Computed values

Formula  Symmetry  Case  Functional  Remark  Heat of formation [eV per atom]  experimental value
ordered HgS0.5Se0.5  P3m1  -  DFT (r2SCAN)  doubtful: it includes the strain energy of another functional's geometry  -0.20  -
NiTlO3  R3c  -  WC  doubtful: it includes the strain energy of another functional's geometry  -0.71  -
ordered VS1.5Se0.5  P3m1  -  PBE+D3(BJ)  -  -0.90  -
CsSbSe2  P2/c  -  PET-MAD-S 1.6 (machine-learned potential)  -  -0.83  -
CrDySe3  Pnma  -  DFT (PBE)  -  -1.44  -
KSbP2  Fd-3m  -  SevenNet-l3i5 (machine-learned potential)  -  0.57  -
Cs2NiF6  Fm-3m  -  DFT (PBE)  -  -2.23  -
ordered Hf0.75Zr0.25O2  P1  41% unlike-species pairs, P1 ordering  DFT (PBEsol)  -  -3.66  -
Lu3Sc5Se  P-62m  -  PET-OMat-S (machine-learned potential)  -  -0.34  -
TaSTe  P-6m2  -  optB88-vdW  doubtful: it includes the strain energy of another functional's geometry  -0.68  -
PbSnSeTe  Pm  -  DFT (LDA)  doubtful: it includes the strain energy of another functional's geometry  -0.34  -
PtCo2Mn  Pmm2  -  DFT (PBEsol)  doubtful: it includes the strain energy of another functional's geometry  0.02  -
AlGaInN3  Cm  -  RPBE  doubtful: it includes the strain energy of another functional's geometry  -0.46  -
Fe3ErC3  P6_3/mmc  -  DFT (PBE)  -  -0.03  -
cubic TiPbO3  -  optimization started from an orthorhombic Pmmm cell  DFT (r2SCAN)  doubtful: it includes the strain energy of another functional's geometry  -2.49  TiPbO3 (macedonite, P4mm): formation enthalpy = -1198.7 kJ/mol (298.15 K)
Zn7S4Se3  R3m  -  DFT (PBEsol)  -  -0.74  -
TaNbAsP  Imm2  -  DFT (PBEsol)  doubtful: it includes the strain energy of another functional's geometry  -0.83  -
AlGa2PAs2  I-4m2  -  PW91  doubtful: it includes the strain energy of another functional's geometry  -0.42  -
ordered Ge0.5Si2.5N4  I-4  -  DFT (PBE)  -  -0.79  -
NiPtW2  Pmmm  -  DFT (PBE)  -  -0.06  -
Sc3GaN4  Pmmm  -  DFT (PBE)  -  -1.39  -
GaH2F  P4/mmm  -  WC  doubtful: it includes the strain energy of another functional's geometry  -0.69  -
CoSi2  I4/mmm  -  DFT (r2SCAN)  doubtful: it includes the strain energy of another functional's geometry  0.03  CoSi2 (Fm-3m): formation enthalpy = -24.6 kcal/mol (298 K)
ZrSn4Ge5  R3m  -  MACE-MPA-0 (machine-learned potential)  -  0.14  -